First-principles data

r²SCAN predicts that MnRuRhSi [No. 216] has a plasma frequency of 3.11 eV, a Fermi velocity v_F (rms) of 3.78 ×10⁵ m/s and a bulk resistivity × electron mean free path of 20.1 ×10⁻¹⁶ Ω m².

r²SCAN gives MgWRh6 [No. 123] a plasma frequency of 5.07 eV, a Fermi velocity v_F (rms) of 4.14 ×10⁵ m/s, a bulk resistivity × electron mean free path of 8.82 ×10⁻¹⁶ Ω m², an ω_p,min of 4.94 eV, a max. plasma freq. of 5.13 eV and a ρ × λ (best axis) of 8.75 ×10⁻¹⁶ Ω m².

r2SCAN+rVV10 gives Ba2In3Bi4 [No. 64] a plasma frequency of 2.94 eV, a Fermi velocity v_F (rms) of 4.96 ×10⁵ m/s, a bulk resistivity × electron mean free path of 31.5 ×10⁻¹⁶ Ω m², an ω_p,min of 1.67 eV, a max. plasma freq. of 3.88 eV and a ρ × λ (best axis) of 21.0 ×10⁻¹⁶ Ω m².

r²SCAN predicts that La8NiIn3 [No. 186] has a plasma frequency of 1.21 eV, a Fermi velocity v_F (rms) of 1.54 ×10⁵ m/s, a bulk resistivity × electron mean free path of 57.6 ×10⁻¹⁶ Ω m², an ω_p,min of 1.17 eV, a max. plasma freq. of 1.30 eV and a ρ × λ (best axis) of 50.3 ×10⁻¹⁶ Ω m².

r²SCAN gives EuCo9Si2 [No. 141] a plasma frequency of 2.46 eV, a Fermi velocity v_F (rms) of 1.77 ×10⁵ m/s, a bulk resistivity × electron mean free path of 19.8 ×10⁻¹⁶ Ω m², an ω_p,min of 2.40 eV, a max. plasma freq. of 2.59 eV and a ρ × λ (best axis) of 18.8 ×10⁻¹⁶ Ω m².

r²SCAN predicts that BaAg4In6 [No. 187] has a plasma frequency of 4.48 eV, a Fermi velocity v_F (rms) of 7.41 ×10⁵ m/s, a bulk resistivity × electron mean free path of 20.1 ×10⁻¹⁶ Ω m², an ω_p,min of 4.11 eV, a max. plasma freq. of 5.14 eV and a ρ × λ (best axis) of 16.5 ×10⁻¹⁶ Ω m².

r²SCAN predicts that Ta3Cr8Al [No. 156] has a plasma frequency of 2.85 eV, a Fermi velocity v_F (rms) of 2.89 ×10⁵ m/s, a bulk resistivity × electron mean free path of 19.1 ×10⁻¹⁶ Ω m², an ω_p,min of 2.33 eV, a max. plasma freq. of 3.08 eV and a ρ × λ (best axis) of 17.6 ×10⁻¹⁶ Ω m².

r²SCAN predicts that NiRhSn [No. 129] has a plasma frequency of 4.37 eV, a Fermi velocity v_F (rms) of 3.93 ×10⁵ m/s, a bulk resistivity × electron mean free path of 11.0 ×10⁻¹⁶ Ω m², an ω_p,min of 4.25 eV, a max. plasma freq. of 4.61 eV and a ρ × λ (best axis) of 8.88 ×10⁻¹⁶ Ω m².

r²SCAN predicts that La5YCo3 [C2/m] has a plasma frequency of 2.05 eV, a Fermi velocity v_F (rms) of 2.59 ×10⁵ m/s, a bulk resistivity × electron mean free path of 32.5 ×10⁻¹⁶ Ω m², an ω_p,min of 1.80 eV, a max. plasma freq. of 2.25 eV and a ρ × λ (best axis) of 27.7 ×10⁻¹⁶ Ω m².

r²SCAN gives Sc2ZnSi2 [No. 127] a plasma frequency of 2.85 eV, a Fermi velocity v_F (rms) of 4.75 ×10⁵ m/s, a bulk resistivity × electron mean free path of 31.6 ×10⁻¹⁶ Ω m², an ω_p,min of 2.24 eV, a max. plasma freq. of 3.11 eV and a ρ × λ (best axis) of 28.6 ×10⁻¹⁶ Ω m².

r²SCAN predicts that Y5Pd2Pt [No. 140] has a plasma frequency of 1.80 eV, a Fermi velocity v_F (rms) of 1.75 ×10⁵ m/s, a bulk resistivity × electron mean free path of 29.5 ×10⁻¹⁶ Ω m², an ω_p,min of 1.53 eV, a max. plasma freq. of 1.92 eV and a ρ × λ (best axis) of 26.3 ×10⁻¹⁶ Ω m².

r2SCAN+rVV10 predicts that La8SiBi3Te4 [No. 166] has a plasma frequency of 3.39 eV, a Fermi velocity v_F (rms) of 6.11 ×10⁵ m/s, a bulk resistivity × electron mean free path of 26.6 ×10⁻¹⁶ Ω m², an ω_p,min of 3.38 eV, a max. plasma freq. of 3.41 eV and a ρ × λ (best axis) of 26.6 ×10⁻¹⁶ Ω m².

r2SCAN+rVV10 predicts that Cs4U3PuS8 [R-3m] has a plasma frequency of 0.63 eV, a Fermi velocity v_F (rms) of 2.02 ×10⁵ m/s, a bulk resistivity × electron mean free path of 288 ×10⁻¹⁶ Ω m², an ω_p,min of 0.50 eV, a max. plasma freq. of 0.68 eV and a ρ × λ (best axis) of 238 ×10⁻¹⁶ Ω m².

r²SCAN gives La2Rh3ZnGa4 [No. 115] a plasma frequency of 4.09 eV, a Fermi velocity v_F (rms) of 4.14 ×10⁵ m/s, a bulk resistivity × electron mean free path of 12.8 ×10⁻¹⁶ Ω m², an ω_p,min of 2.67 eV, a max. plasma freq. of 4.64 eV and a ρ × λ (best axis) of 9.94 ×10⁻¹⁶ Ω m².

r2SCAN+rVV10 predicts that Th2AmAs3 [No. 71] has a plasma frequency of 2.77 eV, a Fermi velocity v_F (rms) of 4.40 ×10⁵ m/s, a bulk resistivity × electron mean free path of 29.9 ×10⁻¹⁶ Ω m², an ω_p,min of 2.09 eV, a max. plasma freq. of 3.32 eV and a ρ × λ (best axis) of 22.9 ×10⁻¹⁶ Ω m².

r²SCAN predicts that Pd6AlSn2 [No. 189] has a plasma frequency of 5.39 eV, a Fermi velocity v_F (rms) of 7.50 ×10⁵ m/s, a bulk resistivity × electron mean free path of 13.3 ×10⁻¹⁶ Ω m², an ω_p,min of 5.30 eV, a max. plasma freq. of 5.55 eV and a ρ × λ (best axis) of 11.6 ×10⁻¹⁶ Ω m².